{"compound": "TaAl", "space_group": "P63/mmc", "method": "r2SCAN", "a-axis lattice constant [Å]": 2.923, "lattice parameter c [Å]": 9.221, "ρ [g cm⁻³]": 10.12, "average distance from each atom to its closest neighbor [Å]": 2.857}